(10-10) LaScCu₄ surface (P6/mmm), 7.3 Å film; DFT-HSE06; workfunction: 3.71 eV
(110) Ti₅Ru₄Al surface (P4/mmm), 6.5 Å film; DFT-HSE06; workfunction: 4.63 eV
(110) Ta₅WRu₄ surface (P4/mmm), 6.8 Å film; DFT-r2SCAN; workfunction: 4.67 eV
PdNi2 (P-3m1), (10-10) surface, 4.5 Å film; DFT-PBEsol; workfunction: 5.06 eV
MnNiSe3 (R-3), (0001) surface, 10.5 Å film; DFT-PBEsol; workfunction: 5.11 eV
(110) OsRuP₄ surface (P2/m), 5.0 Å film; HLE17 (remark: doubtful); workfunction: 5.69 eV
Fe4Co3Pd (I4/mmm), (100) surface, 3.8 Å film; HISS (remark: doubtful); workfunction: 4.25 eV
(100) Mn₂Ga₅ surface (P4/mbm), 4.3 Å film; HISS; workfunction: 4.23 eV
GeBiSbTe4, Sn substituting for Bi in a sheet, 1 in 4; DFT-r2SCAN (remark: doubtful: the k-mesh, or the interpolation on it, may be too coarse); workfunction: 4.98 eV
InSn (I41/amd), (110) surface, 3.4 Å film; DFT (LDA); workfunction: 4.23 eV
(110) FePt₄ surface (I4/m), 13.0 Å film; DFT-HSE06; workfunction: 5.12 eV
(11-20) In₃Se surface (R-3m), 9.8 Å film; DFT-r2SCAN; workfunction: 3.97 eV
(010) ordered Hf₀.₂₅Ti₁.₇₅N surface (Imm2), 6.9 Å film; DFT-r2SCAN; workfunction: 3.59 eV
(0001) Ti₆Sn₂O surface (P-3m1), 18.9 Å film; DFT-r2SCAN; workfunction: 4.34 eV
(11-20) Ba₂IrNiZn₆ surface (R-3m), 13.2 Å film; DFT (LDA); workfunction: 2.61 eV
Hf5Ru4In (P4/mmm), (101) surface, 9.4 Å film; DFT-PBEsol; workfunction: 3.85 eV